First-principles data

compound, space group, system, method, formation energy [eV]
monoclinic BaMg11Zn, No. 12, "neutral Mg self-interstitial, 52-atom supercell, referenced to the pure elements", r2SCAN, 1.15